Within DFT-r2SCAN, rhombohedral MgCdSSe (space group R3m) (under biaxial strain of -1.5% in the (0001) plane) is found to have an E$_{strain}$ of 3.758 meV per atom and a direction-averaged in-plane stress σ$_{ip}$ (positive for tension) of -1.477 GPa.
Within N12, cubic Be$_{4}$Se$_{3}$O (space group P$\bar{4}$3m) (uniaxial strain ε = +1% along [110]) is found to have an E$_{strain}$ of 0.695 meV per atom and a uniaxial stress (tension positive) of 1.805 GPa.
Ag2ZnSiS4 (space group Pc) (-1% uniaxial strain along [001]) was studied in DFT-PBEsol, where its E$_{strain}$ equals 0.359 meV per atom and its uniaxial stress (tension positive) equals -0.563 GPa.
Within r²SCAN+SOC, tetragonal TaRu$_{5}$Si$_{4}$ (space group P4/mmm) (under biaxial strain of +1.5% in the (110) plane) (remark: doubtful) is found to have an E$_{strain}$ of 6.798 meV per atom.